Calculated properties

[r²SCAN] BaSrRuO4 [I4mm, no. 107], 99Ru Mössbauer resonance: isomer shift at Ru nuclei with respect to a metallic Ru absorber = -0.32 mm/s, Ru quadrupole coupling constant = -0.32 mm/s, EFG Vzz (Ru) = -4.18 ×10²¹ V/m², quadrupole asymmetry parameter for ruthenium = 0.00
[r²SCAN] RuRh5Ga6 [Immm, no. 71], 99Ru Mössbauer resonance: isomer shift at Ru nuclei with respect to a metallic Ru absorber = -0.66 mm/s, Ru quadrupole coupling constant = 0.05 mm/s
[r²SCAN] BaRuAgP [P4/nmm, no. 129], 99Ru Mössbauer resonance: isomer shift at Ru nuclei with respect to a metallic Ru absorber = -0.38 mm/s, Ru quadrupole coupling constant = 0.46 mm/s, EFG Vzz (Ru) = 5.98 ×10²¹ V/m², quadrupole asymmetry parameter for ruthenium = 0.00
[r²SCAN] Y2Ru3Si [P6_3/mmc, no. 194], 99Ru Mössbauer resonance: isomer shift at Ru nuclei with respect to a metallic Ru absorber = -0.04 mm/s, Ru quadrupole coupling constant = -0.62 mm/s, EFG Vzz (Ru) = -7.95 ×10²¹ V/m², quadrupole asymmetry parameter for ruthenium = 0.78